With GGA-PBEsol, we obtain for TaVC2 (R-3m) an ω_ln of 23.3 meV, an intrinsic London penetration depth of 48 nm, an intrinsic coherence length ξ_0 of 52 nm and a superconducting gap anisotropy on the Fermi surface of 81 %. With GGA-PBEsol, we obtain for SrCa3Cu (P21/m) an ω_ln of 8.4 meV and a λ_ep⟨(ħω)²⟩ of 25 meV². With GGA-PBEsol, we obtain for Nb1 P1 Rh1 (Pnma, no. 62) an ω_ln of 11.4 meV, an intrinsic London penetration depth of 95 nm, an intrinsic coherence length ξ_0 of 22 nm, a superconducting gap anisotropy on the Fermi surface of 42 % and a λ_ep⟨(ħω)²⟩ of 323 meV². With GGA-PBEsol, we obtain for As3 Ge2 Si1 (P-3m1, no. 164) an ω_ln of 14.6 meV, an intrinsic London penetration depth of 32 nm, an intrinsic coherence length ξ_0 of 150 nm, a superconducting gap anisotropy on the Fermi surface of 26 % and a λ_ep⟨(ħω)²⟩ of 228 meV². With r²SCAN, we obtain for Sc3Bi2Se (P-3m1) an ω_ln of 16.2 meV and an electron–phonon coupling constant times mean square phonon energy in r2SCAN of 102 meV². With GGA-PBEsol, we obtain for Ti2Mo2C3 (C2/m) an ω_ln of 34.0 meV and a λ_ep⟨(ħω)²⟩ of 677 meV². With r²SCAN, we obtain for Mg2 Sr1 Zn3 (Cmmm, no. 65) (spin-orbit: if heavy) an ω_ln of 13.2 meV and a λ_ep⟨(ħω)²⟩ in r²SCAN, including any correction for spin–orbit coupling of 94 meV². With GGA-PBEsol, we obtain for Nb₄SiC₃ MAX phase an ω_ln of 25.9 meV, an intrinsic London penetration depth of 59 nm, an intrinsic coherence length ξ_0 of 52 nm, a superconducting gap anisotropy on the Fermi surface of 24 % and a λ_ep⟨(ħω)²⟩ of 1011 meV². With r²SCAN, we obtain for MoPd7 (C2/m) (spin-orbit: if heavy) an ω_ln of 15.9 meV and a λ_ep⟨(ħω)²⟩ in r²SCAN, including any correction for spin–orbit coupling of 76 meV². Calculations on Mg2TiIn4 (I4/mmm) with GGA-PBEsol yield an ω_ln of 11.1 meV and a λ_ep⟨(ħω)²⟩ of 69 meV². Calculations on N3 Sc3 Zr1 (C2/m, no. 12) (spin-orbit: if heavy) with r²SCAN yield an ω_ln of 36.7 meV, a clean-limit London penetration depth (r2SCAN, with any spin-orbit correction) of 70 nm, a ξ_0 (clean limit, r2SCAN + any SOC correction) of 1687 nm and a λ_ep⟨(ħω)²⟩ in r²SCAN, including any correction for spin–orbit coupling of 644 meV². With GGA-PBEsol, we obtain for ScZrRu2 (Fm-3m) an ω_ln of 18.8 meV and a λ_ep⟨(ħω)²⟩ of 61 meV². With GGA-PBEsol, we obtain for Ba1 Ga6 Pd1 (P4/mmm, no. 123) an ω_ln of 11.8 meV, an intrinsic London penetration depth of 46 nm, an intrinsic coherence length ξ_0 of 1593 nm and a λ_ep⟨(ħω)²⟩ of 100 meV². With GGA-PBEsol, we obtain for N3 Ti1 Zr2 (Immm, no. 71) an ω_ln of 27.3 meV, an intrinsic London penetration depth of 34 nm, an intrinsic coherence length ξ_0 of 54 nm, a superconducting gap anisotropy on the Fermi surface of 39 % and a λ_ep⟨(ħω)²⟩ of 1102 meV². Calculations on Lu5 Sb1 Te5 (C2/m, no. 12) with GGA-PBEsol yield an ω_ln of 9.4 meV and a λ_ep⟨(ħω)²⟩ of 36 meV².